DFT results

Task: estimate the PBEsol result for Zr₄HfSiN₂ (P6̄m2, no. 187) (+2.4% biaxial strain parallel to (0001), zero out-of-plane strain).
Answer: average DOS within approximately ±0.2 eV of the Fermi level 0.636 states/eV per atom, strain energy per atom 20.27 meV/atom and average in-plane stress (tensile positive) 7.880 GPa

Task: estimate the PBEsol result for CaPtSb₂ (P4/nmm, no. 129).
Answer: ΔEf -0.68 eV atom⁻¹

Q: What does evGW0@r2SCAN give for KInBr₃ (R3, no. 146) (constrained to the KInCl₃ lattice)?
A: The theoretical Eg is 2.57 eV.

Q: What does mTASK give for CsKTeSe (P3m1) (-1.2% uniaxial strain along [11-20])?
A: The reciprocal of the direction-averaged inverse hole effective mass is 2.884 m_0.